First-principles data

CrIr2Rh in I-4m2, (100) surface, 7.5 Å film | r²SCAN+rVV10 (remark: doubtful: it includes the strain energy of another functional's geometry) | surface energy per unit area: 3.16 J m-2
HfMoN2 in Pnma, (100) facet, 13.6 Å thick | r2SCAN | surface energy per unit area: 3.21 J m-2
Pb3Sn2S5 in C2/m, (100) facet, 10.6 Å thick | PBEsol | surface energy per unit area: 0.53 J m-2
Ti5Au2Al in I4/mmm, (100) surface, 4.0 Å film | PBEsol | surface energy per unit area: 1.88 J m-2
Ba4AsBr5 in Immm, (100) facet, 4.9 Å thick | MACE-MPA-0+D3(BJ) (machine-learned potential) | surface energy per unit area: 0.42 J m-2
Ta5Cr in Cmmm, (100) facet, 9.2 Å thick | BEEF-vdW (remark: doubtful: it includes the strain energy of another functional's geometry) | surface energy per unit area: 2.49 J m-2
MgHfIr2 in Fm-3m, (110) surface, 4.5 Å film | PBEsol | surface energy per unit area: 2.07 J m-2
Mn5Co2 in C2/c, (100) facet, 10.7 Å thick | PBEsol (remark: doubtful) | surface energy per unit area: 3.31 J m-2
Cr2Al3 in P4132, (001) facet, 12.9 Å thick | r2SCAN (remark: doubtful: the cells may be in different spin or electronic states, so their differences needn't come from the stated change) | surface energy per unit area: 0.90 J m-2
BaAl2Sn2 in P4/nmm, (100) facet, 10.1 Å thick | PBEsol | surface energy per unit area: 0.52 J m-2
Ta2MoGa in P4/mmm, (110) facet, 9.4 Å thick | rMS-RPBEl (remark: doubtful: it includes the strain energy of another functional's geometry) | surface energy per unit area: 2.07 J m-2
AgMnSe2 in P-3m1, (10-10) facet, 13.0 Å thick | r2SCAN | surface energy per unit area: 0.44 J m-2
Au2Ag3Cu2 in Cmmm, (110) facet, 12.0 Å thick | r²SCAN+SOC (remark: doubtful: it includes the strain energy of another functional's geometry) | surface energy per unit area: 1.20 J m-2
ordered MgS0.5Se0.5 in I-42d, (110) facet, 6.1 Å thick | PBEsol+D3 (remark: doubtful: it includes the strain energy of another functional's geometry) | surface energy per unit area: 0.79 J m-2
LaYAg2 in Fm-3m, (110) facet, 7.8 Å thick | LDA (remark: doubtful: it includes the strain energy of another functional's geometry) | surface energy per unit area: 1.04 J m-2
Ir8Pt in I4/mmm, (100) facet, 4.1 Å thick | PBEsol | surface energy per unit area: 3.33 J m-2
ordered MgS0.8Se0.2 in I4/mmm, (100) facet, 5.6 Å thick | SG4 | surface energy per unit area: 1.10 J m-2
Zr4Al in I4/m, (110) facet, 9.9 Å thick | MACE-MPA-0 (machine-learned potential) | surface energy per unit area: 1.83 J m-2
cristobalite-type germania in P41212, (100) facet, 10.0 Å thick | PBEsol | surface energy per unit area: 0.47 J m-2
MgLaSc2Pd4 in R-3m, (11-20) facet, 11.4 Å thick | HSE06 (remark: doubtful: it includes the strain energy of another functional's geometry) | surface energy per unit area: 1.16 J m-2
Sr3Ca5 in R-3m, (11-20) surface, 4.0 Å film | MACE-MPA-0 (machine-learned potential) | surface energy per unit area: 0.40 J m-2
BaSr4Ca in P4/mmm, (110) facet, 10.0 Å thick | PET-MAD-S 1.6 (machine-learned potential) (remark: doubtful: the cells may differ in a second way, such as a distortion that only some of them made, so their differences needn't come from the stated change) | surface energy per unit area: 0.39 J m-2
CaHOAt in C2/m, (010) facet, 10.4 Å thick | PET-MAD-S 1.6 (machine-learned potential) | surface energy per unit area: 0.37 J m-2
KZnP in P63/mmc, (11-20) facet, 6.1 Å thick | MACE-MPA-0 (machine-learned potential) | surface energy per unit area: 0.52 J m-2